DFT results

H3CdSBr3 (P1) | rev-vdW-DF2 | conduction-band effective mass: 0.28 m_0
C5H5FIN (P21/m) | r²SCAN+D3(BJ) | conduction-band effective mass: 2.24 m_0
1T-Gd₂CCl₂ | DFT (LDA) | conduction-band effective mass: 0.30 m_0
C₈H₆S₂ (P2₁/c), +1.5% uniaxial strain along [001] | SCC-DFTB+LJ (tight binding) | conduction-band effective mass: 7.47 m_0
wurtzite MgTe | TASK (remark: doubtful) | conduction-band effective mass: 0.23 m_0
Ti₃Pt₄Bi₄ (I-42m) | DFT-PBEsol (remark: doubtful: the gap is so narrow that the bands may be inverted) | conduction-band effective mass: 0.38 m_0
GeSe₂ (I-42d), +2.4% biaxial strain in the (001) plane | LAK | conduction-band effective mass: 0.77 m_0
KPbCoH6 (Cm) | DFT-PBEsol (remark: doubtful) | conduction-band effective mass: 0.83 m_0
ordered Rb₁.₅K₀.₅CuP (Pm) | DFT-HSE06 | conduction-band effective mass: 0.35 m_0
Na₂FeC₅N₆H₄O₃ (Pnnm), -3% biaxial strain in the (001) plane | DFT (LDA) | conduction-band effective mass: 8.54 m_0
La₃Y₂LuO₉ (P3m1) | DFT-PBEsol | conduction-band effective mass: 2.06 m_0
NaLiZnS₂ (P3m1) | HSE12 | conduction-band effective mass: 0.23 m_0
CsNa₂PSe₄ (I-42m) | DFT-HSE06 | conduction-band effective mass: 0.74 m_0
CsKSe (P4/nmm) | rMS-RPBEl | conduction-band effective mass: 0.32 m_0
hafnon (HfSiO₄), +0.5% uniaxial strain along [001] | DFT-HSE06 (remark: doubtful: two programs disagree under PBEsol) | conduction-band effective mass: 2.90 m_0
BeHg₃S₄ (P-43m), at 0.5 GPa | DFT-r2SCAN | conduction-band effective mass: 0.11 m_0
C₁₀H₁₀F₆IN₂P (C2/m) | HSE06+D3(BJ) (remark: doubtful) | conduction-band effective mass: 2.29 m_0
FeNb₂S₆ (Cm), +0.8% uniaxial strain along [010] | r²SCAN+D3(BJ) (remark: doubtful) | conduction-band effective mass: 0.52 m_0
GaNBr (C2/m) | r²SCAN+rVV10 | conduction-band effective mass: 0.49 m_0
CuAlS2 (P42/m), on the lattice of CuAlSe2 | SCAN | conduction-band effective mass: 0.84 m_0 [experiment: unstrained CuAlS2 (I-42d): electron mass = 0.12 m_e (single crystal, exciton reflectivity analysis)]
BaHOBr (P6₃mc) | DFT-HSE06 | conduction-band effective mass: 0.37 m_0
Ag2CuF4 (Cmce), +0.5% biaxial strain in the (001) plane | DFT-PBEsol (remark: doubtful) | conduction-band effective mass: 9.23 m_0
ordered GeSe₀.₅Te₀.₅ (Pmn2₁) | r²SCAN+rVV10 | conduction-band effective mass: 0.36 m_0
C₂₄H₁₄N₂O₂Se₂ (P2₁/c) | mBEEF (remark: doubtful) | conduction-band effective mass: 5.28 m_0
Na2LiCa6N3Te3 (C2/m) | DFT-r2SCAN | conduction-band effective mass: 0.37 m_0
CdSe (R3m) | DFT-PBEsol | conduction-band effective mass: 0.05 m_0 [experiment: CdSe (P63mc): electron mass = 0.13 m_e (at Γ)]
C₉Fe₃O₉Te₂ (P-1) | DFT (LDA) | conduction-band effective mass: 4.52 m_0
Li2CdSTe (P3m1), +4.5% biaxial strain in the (0001) plane | r²SCAN+SOC | conduction-band effective mass: 0.17 m_0
Li₄MgP₂ (R-3m) | DFT-PBEsol | conduction-band effective mass: 0.17 m_0
CaZrSeO₆ (P312), -1.6% biaxial strain in the (11-20) plane | DFT-r2SCAN | conduction-band effective mass: 0.57 m_0
C₃H₃N₇S₃ (P-1) | HISS (remark: doubtful) | conduction-band effective mass: 1.55 m_0
ordered Ga₀.₄Al₀.₆N (Imm2) | mBJ | conduction-band effective mass: 0.30 m_0